Simulation summary

With r²SCAN, we obtain for the coherent twin boundary on (111) in BeTe (F-43m) (a rotation twin) a dilatation normal to the fault plane of 0.019 Å and an electron potential-energy step across the fault, towards the cation face of -0.021 eV.
With r²SCAN, we obtain for a single Al adatom on the Al-terminated (110) surface of D0_22-Al3Nb (lowest-energy termination, no surface reconstruction) (remark: not checked against measurements) a Vineyard prefactor for hopping along [-110] of 25 THz and a size of the imaginary frequency along the reaction coordinate at the transition state, migration along [-110] of 3.1 THz.
With scalar-relativistic r2SCAN, we obtain for a two-atom system of uncharged Ne and Lu in free space (lowest electronic state found, relative to the separated-atom limit) (remark: not checked against measurements) an interatomic potential energy U(r) at r = 0.25 Å of 6806.2 eV, an interatomic potential energy U(r) at r = 0.3 Å of 4394.6 eV, an interatomic potential energy U(r) at r = 0.35 Å of 2913.3 eV, an interatomic potential energy U(r) at r = 0.4 Å of 2000.0 eV, an interatomic potential energy U(r) at r = 0.45 Å of 1419.6 eV and an interatomic potential energy U(r) at r = 0.5 Å of 1031.9 eV.
With r²SCAN, we obtain for a Zn atom (with a share of the trapped electrons; neighbours O at 2.02, 2.10 and 2.18 Å; nearest metal Zn at 2.57 Å; 1.58 Å from the defect) at an O vacancy (charge 0; the missing O was bonded to 2 In and 2 Zn; nearest metals Zn at 1.6 Å, Zn at 1.9 Å, In at 2.1 Å, In at 2.5 Å and Ga at 3.4 Å) in non-crystalline In–Ga–Zn oxide with [In]:[Ga]:[Zn] = 2:1:1 (remark: such values missed their lab check; a learned potential made the glass) an electric quadrupole interaction constant C_Q(⁶⁷Zn) of -14.6 MHz and an electric field gradient asymmetry parameter of 0.28.
With r²SCAN, we obtain for an O atom (bonded to 1 In and 3 Zn; 2.50 Å from the defect) at an O vacancy holding one H (charge -1; as H on metal; the missing O was bonded to 1 In and 3 Zn; nearest metals Zn at 1.5 Å, Zn at 1.8 Å, In at 2.0 Å, Zn at 2.5 Å and Zn at 3.1 Å) in amorphous In-Zn oxide (In:Zn = 1:3) (remark: such values missed their lab check; a learned potential made the glass; it may ionize in a larger cell; metals trap two of the electrons, and in HSE06 such forms are almost never as stable as charge +1) a ¹⁷O QCC (C_Q) of 2.53 MHz and an electric field gradient asymmetry parameter of 0.69.
With BEEF-vdW on rescaled rev-vdW-DF2 geometries, we obtain for C in place of one Mo atom 4.6 Å below the Mo(100) surface (C relaxes off the site) (remark: the same calculation in rev-vdW-DF2 missed its lab check on pure metals) a formation energy of substitutional C at the Mo site with respect to CH4(g) − 2 H2(g) and Mo(s) of 3.87 eV.
Calculations on a Zn atom (bonded to 4 O; 3.62 Å from the defect) at interstitial H (charge -1; as H on metal; nearest metals Zn at 1.7 Å, In at 2.0 Å, Zn at 2.4 Å, Zn at 3.1 Å and Ga at 3.3 Å) in non-crystalline In–Ga–Zn oxide with [In]:[Ga]:[Zn] = 1:1:4 with r²SCAN (remark: such values missed their lab check; a learned potential made the glass; usually not the lowest form at this charge) yield an electric quadrupole interaction constant C_Q(⁶⁷Zn) of 27.6 MHz and an electric field gradient asymmetry parameter of 0.41.
With HSE, we obtain for a Ga vacancy near the interface of Al2O3 on GaN(0001) (1.6 Å into GaN from interface 2, N-polarity (000-1) face of GaN touching Al2O3, 4 bonds to N) (remark: one site in one model; this method missed its lab check) a position of the vertical -1 → -2 level above the top of the valence band of GaN of 2.89 eV, an E_relax after vertical transition (-1 → -2) of 0.91 eV, a position of the vertical -2 → -1 level above the top of the valence band of GaN of 1.27 eV, an E_relax after vertical transition (-2 → -1) of 0.72 eV and an offset ΔQ of the potential energy minima in the configuration coordinate diagram, -1/-2 of 1.9 amu^½ Å.